Bi4Sn2Pt5 (space group R-3m, No. 166), element: Pt; r2SCAN; mean screening shift of the Pt 4f7/2 core level 0.75 eV